Within DFT-PBEsol, Cl substituting for Se (Cl$_{\mathrm{Se}}$) in LiCu$_2$TaSe$_4$ (P$\bar{4}$2m, tetragonal) (1 out of 16) is found to have an energy of substitution of 0.91 eV.
Within r2SCAN+D3(BJ), Se substituting for As (site 2 of 2) in In5P2As3 (F222) (1 in 9) (remark: doubtful: it includes the strain energy of another functional's geometry) is found to have an energy of substitution of 0.32 eV.
Within AM05, Cu substituting for Si in zinc-blende SiGe (F-43m) (1 in 27) (remark: doubtful: it includes the strain energy of another functional's geometry) is found to have an energy of substitution of 1.68 eV.
Within DFT-r2SCAN, Cd substituting for In (Cd$_{\mathrm{In}}$) in MgHf$_4$InC$_2$ (P$\bar{6}$m2, hexagonal) (1 out of 4) is found to have an energy of substitution of 0.72 eV.
Sn substituting for vanadium (Sn$_{\mathrm{V}}$) in TaVGe (P$\bar{6}$2m, hexagonal) (1 out of 9) was studied in DFT-r2SCAN, where its energy of substitution equals 3.39 eV.
Within SevenNet-l3i5 (machine-learned potential), P substituting for O (P$_{\mathrm{O}}$) (site 3 of 4) in dolerophanite (Cu$_2$SO$_5$) (1 out of 20) is found to have an energy of substitution of 2.21 eV.
S substituting for C (S$_{\mathrm{C}}$) in Zr$_2$C (C2/m, monoclinic) (1 out of 12) was studied in SevenNet-l3i5 (machine-learned potential), where its energy of substitution equals -1.07 eV.
Mg substituting for Al in InGaAl2N4 (I-42m) (1 in 8) was studied in DFT-PBEsol (remark: doubtful), where its energy of substitution equals 2.99 eV.